{"compound": "B8P3N5", "space_group": "Cm, monoclinic", "method": "GGA-PBEsol", "mean N–neighbor distance (4 nearest neighbors) [Å]": 1.644, "mean P–neighbor distance (4 nearest neighbors) [Å]": 1.886}
{"compound": "In4Ga2PNAs4", "space_group": "C222", "method": "GGA-PBE", "mean N–neighbor distance (4 nearest neighbors) [Å]": 2.255}
{"compound": "MgBe2PN", "space_group": "C2/m, monoclinic", "method": "GGA-PBEsol", "mean N–neighbor distance (4 nearest neighbors) [Å]": 1.858, "mean P–neighbor distance (4 nearest neighbors) [Å]": 2.139}
{"compound": "InGa2AlAs2N2", "space_group": "Cm, monoclinic", "method": "r²SCAN", "mean N–neighbor distance (4 nearest neighbors) [Å]": 2.107, "mean As–neighbor distance (4 nearest neighbors) [Å]": 2.408}
{"compound": "Ga4P2NAs", "space_group": "Ima2, orthorhombic", "method": "GGA-PBEsol", "mean N–neighbor distance (4 nearest neighbors) [Å]": 2.055}
{"compound": "Ga4Al2As5N", "space_group": "Pm, monoclinic", "method": "GGA-PBEsol", "mean N–neighbor distance (4 nearest neighbors) [Å]": 2.070, "mean As–neighbor distance (4 nearest neighbors) [Å]": 2.431}
{"compound": "InGa2AlP2N2", "space_group": "Pm", "method": "GGA-PBEsol", "mean N–neighbor distance (4 nearest neighbors) [Å]": 2.034, "mean P–neighbor distance (4 nearest neighbors) [Å]": 2.379}
{"compound": "In2Ga2AsN3", "space_group": "Pm", "method": "GGA-PBEsol", "mean N–neighbor distance (4 nearest neighbors) [Å]": 2.109, "mean As–neighbor distance (4 nearest neighbors) [Å]": 2.444}